Computed values

As measured, unstrained S (orthorhombic, Fddd) has a band gap of 2.6 eV. r2SCAN+rVV10 gives cyclohexasulfur (sulfur) (-2.25% biaxial strain in the (11-20) plane) a calculated band gap of 2.0 eV. HSE06 predicts that W2Nb2CN in P3m1 has a calculated band gap of 0.0 eV. HSE06+D3(BJ) gives C3H5NSe2 in P-1 a calculated band gap of 3.6 eV. When unstrained Ti3Au (A15, Pm-3n) is measured, the band gap is 0 eV (a metal, no gap). r2SCAN+rVV10 predicts that Ti3Au in P4/mmm (on the lattice of Zr3Au) has a calculated band gap of 0.0 eV. SCAN+rVV10 gives Sb3Se2S2 in C2/m a calculated band gap of 0.0 eV. HSE06 predicts that Hg3ZnSe2Te2 in Pmm2 has a calculated band gap of 0.2 eV. HSE06 gives Sb4S3 in R-3m (+2% biaxial strain in the (0001) plane, other dimensions held) a calculated band gap of 0.0 eV. r2SCAN predicts that Au5PbGe in P4/mmm has a calculated band gap of 0.0 eV. r2SCAN gives NpRu2Si2 in I4/mmm a calculated band gap of 0.0 eV. PBEsol+DMFT gives PdPt6Au2In3 in P3m1 a calculated band gap of 0.0 eV. OFR2 predicts that CoIr3 in Pm-3m has a calculated band gap of 0.0 eV. PBEsol+DMFT predicts that CuV2Si2 in P4/mbm has a calculated band gap of 0.0 eV.